Mg3ZnO4 (C2/m) (-1.2% biaxial strain in the (001) plane) was studied in r²SCAN, where its theoretical minimum direct band gap equals 4.559 eV. MgSnGe2N4 (Cm) was studied in DFT-LDA, where its harmonic mean of the directional hole effective masses equals 0.785 m₀.